Calculated properties

Within r2SCAN, O-deficient site (V_O) with added Cl close to the a-HfO$_{2}$/a-InGaZnO$_{4}$ interface (in the amorphous HfO$_{2}$, 5.7 Å away from interface 1) (remark: one site in one model; shallow levels aren't counted; the passivant doesn't stay bonded at the defect; includes a wider rearrangement of the stack; its depth differs with its charge) is found to have a stable charge state at the VBM of amorphous InGaZnO$_{4}$ of 3 e and an equilibrium defect charge in the n-type limit, E$_{F}$ = E$_{C}$ of amorphous InGaZnO$_{4}$ of 1 e.